Simulation summary

HISS gives orthorhombic Sn3HfO8 (space group #71) a computed band gap of 4.64 eV.
LAK gives Ti2Nb2C3 (space group I4/mmm) a computed band gap of 0.00 eV.
AM05 gives tetragonal WO3 (space group P4/ncc) (+3% uniaxial strain along [110], other dimensions held) a computed band gap of 0.53 eV. As measured, WO3 (P21/c) has a band gap of 2.6 eV (n-type).
HISS predicts that trigonal MgCd2S3 (space group #156) (-2% biaxial strain in the (0001) plane) has a computed band gap of 2.94 eV.
HSEsol predicts that tetragonal barium sulfate (space group #141) has a computed band gap of 7.23 eV.
GGA-PBEsol predicts that orthorhombic YCuC2 (space group #38) has a computed band gap of 0.00 eV.
GGA-PBEsol gives tetragonal NaLi2F3 (space group #139) a computed band gap of 5.40 eV.
HSE06 gives ZrVW4 (space group F-43m) (on the lattice of ZrNbW4) a computed band gap of 0.00 eV.
optPBE-vdW predicts that rhombohedral YSc2 (space group #166) has a computed band gap of 0.00 eV.
HSE06 predicts that rhombohedral CrB3 (space group #166) has a computed band gap of 0.00 eV.
PBEsol+DMFT gives monoclinic nickel diarsenide (space group #15) (on the lattice of PdAs2) a computed band gap of 0.00 eV. When unstrained NiAs2 (β, rammelsbergite, marcasite type, Pnnm) is measured, the band gap is 0.05 eV (ceramic, approximate thermal gap from 400-500 K data, sintered sample, resistivity versus temperature).
HSE06 gives tetragonal CuZn3 (space group #139) a computed band gap of 0.00 eV.
PBEsol+DMFT predicts that rhombohedral FeInF6 (space group #148) (remark: not the ground state) has a computed band gap of 6.21 eV.
r²SCAN predicts that tetragonal MgCd4O5 (space group #82) (-1.5% uniaxial strain along [001]) has a computed band gap of 0.70 eV.
vdW-DF2 predicts that monoclinic Cs2SnCl4Br2 (space group #12) has a computed band gap of 1.41 eV.
GGA-PBEsol predicts that cubic Rb2CdZnF6 (space group #225) has a computed band gap of 3.27 eV.